Simulation summary

Within DD-PBE0 on HSE06 geometries, C on O's site next to Li on Ga's site in beta-Ga2O3 in C2/m (charge +1, spin 1/2, on the Ga site with 6 O at a mean 2.00 Å and the O site with 4 Ga at a mean 2.01 Å, about Cs symmetry) (remark: this charge is never the stable one) is found to have a total spin-up minus spin-down population of the C atoms of 0.60 electrons, a total spin-up minus spin-down population of the Ga atoms of 0.08 electrons, a total spin-up minus spin-down population of the Li atoms of 0.05 electrons and a total spin-up minus spin-down population of the O atoms of 0.26 electrons.